Task: estimate the r²SCAN result for P grain-boundary diffusion in fcc Rh along the Σ5 (210)[001] symmetric tilt boundary (remark: this method missed its lab check).
Answer: migration barrier of the pair of substitutional P and a vacancy on Rh sites (along [001]) 1.00 eV, migration barrier of the pair of substitutional P and a vacancy on Rh sites (along [1-20]) 1.47 eV, migration barrier of the P interstitial or interstitialcy (along [001]) 1.35 eV and migration barrier of the P interstitial or interstitialcy (along [1-20]) 1.65 eV